Simulation summary

formula	symmetry	case	method	remark	result
monoclinic hafnium(IV) oxide	-	In-on-Hf substitution next to an In-on-Hf substitution (In_{Hf}–In_{Hf}), charge -1, spin 1/2, about C1 symmetry, nucleus: O with 3 Hf at 2.04 to 2.15 Å, 2.74 Å from the atom with the most spin	HSE06	this charge is never the stable one	principal ¹⁷O hyperfine value (smallest in size) -0.74 MHz; principal ¹⁷O hyperfine value (middle in size) -1.11 MHz; principal ¹⁷O hyperfine value (largest in size) -27.5 MHz; core-polarization part of the isotropic ¹⁷O hyperfine coupling 7.39 MHz
clean m-ZrO₂(1̄11)	-	C atom (bonded to H, 2 C and Co; one of 5 alike) of intact adsorbed CoCp(CO)2, surface concentration Γ = 0.75 nm⁻²	r2SCAN+rVV10	-	bond length C-H 1.08 Å; shortest bond length C-C 1.41 Å; longest bond length C-C 1.43 Å; bond length C-Co 2.08 Å; height above the adsorbate-free surface's top heavy atom 3.7 Å
MoSi2	I4/mmm	Be migration by the interstitial mechanism	PBEsol on r2SCAN geometries	not checked against measurements	migration barrier (within the (001) plane) 2.96 eV; migration barrier (in all three dimensions) 2.98 eV
a-SiO₂ carrying 2.1 trimethylsilyloxy groups and 2.1 OH per square nanometre	-	C atom (in C11H20O2; bonded to 2 C and O) of reacted 2,2,6,6-tetramethyl-3,5-heptanedione (enol) (turned into C12H23O2 (with CH3 from the slab, on Si)), surface concentration Γ = 0.69 nm⁻²	PBEsol ΔSCF on r2SCAN+rVV10 geometries	its lab check passed, but had no case like this; one small patch, and a learned potential made the glass; the surface is metastable, as it has a lower form; other products may be lower	core-level C 1s binding energy (from the vacuum level of the adsorbate-free surface, calibrated to one measured line) 290.54 eV
(110)-oriented germanium in which every top surface atom carries one H atom	-	etch step (*Ge)(*GeH)2Ge• + Cl2(g) → (*Ge)(*GeH)2GeCl + Cl(g) (the dangling bond taking Cl from Cl2), simulation cell of 1.36 nm²	HSE06-D3(BJ)//r2SCAN+rVV10	not checked against measurements; other bonds change too	desorption energy of the gaseous product 1.48 eV
HfF4(100)	-	reaction Hf(NH2)4* → Hf vacancy + Hf(NH2)4(g) at a top Hf atom (originally bonded to 6 F), 1.52 nm² cell	r2SCAN+rVV10	not checked against measurements	desorption energy of the etch product 4.88 eV
restructured fluorinated hexagonal-La₂O₃(0001) slab with F, after HF adsorption at 6.7 per nm²	-	surface area of 1.20 nm² per cell	r2SCAN+rVV10	a rebuilt layer, which a real surface needn't reach	mean Bader charge (added H bonded to 1 O) 0.58 e; mean H-O bond length (added H bonded to 1 O) 0.967 Å
Ti₂AlC	No. 194	Cl bound to the Al vacancy, Cl with 6 Ti and 6 Al neighbors	PBEsol on rescaled r2SCAN geometries	not checked against measurements	binding energy of interstitial Cl to the vacancy (positive if they attract, without zero-point energy) 3.59 eV; binding energy of interstitial Cl to the vacancy (positive if they attract, with zero-point energy from r2SCAN) 3.61 eV
an O vacancy with added Se near the interface of amorphous SiO2 on amorphous InGaZnO4	-	0.8 Å into the amorphous InGaZnO4 from interface 1	HISS	one site in one model; the same calculation in HSE06 missed its lab check	transition level above valence band of amorphous InGaZnO4 (+2/0) 2.49 eV
beta-trisilicon tetranitride	-	vacancy on the N sublattice next to an O-on-N substitution (V_{N}–O_{N}), 3-fold Si-coordinated N site (mean distance 1.73 Å) and 3-fold Si-coordinated N site (mean distance 1.74 Å), total magnetic moment 0 μB for q = -2 and 1 μB for q = -3	r2SCAN + one-dimensional multiphonon theory with HSE06 coupling	the repulsion is overstated; such values missed their lab check badly, and real capture can be far faster	direct multiphonon capture cross-section at 300 K (electron capture at charge -2) 3.4e-21 cm²
perovskite-type SrZrO₃ with 2 Bi and 1 vacancy, both on the Sr sublattice, per 8 formula units	-	lowest-energy config. found, stress = 0, SG Pm, pseudocubic a ≤ b ≤ c, single domain, 0 K, const. strain	r2SCAN+rVV10 with PBEsol's Born charges and ε∞	this method missed its lab check; the cell is polar, so this may be a frozen ferroelectric's response	lowest principal static permittivity 29.6; middle principal static permittivity 39.0; highest principal static permittivity 46.7
a-InGaZnO (In:Ga:Zn = 2:1:3)	-	In atom (bonded to 4 O at 2.04 to 2.17 Å), pristine structure from quench run 3	LAK on r2SCAN geometries	such values missed their lab check, which had only other elements; a learned potential made the glass	quadrupole coupling C_Q of ¹¹⁵In 180 MHz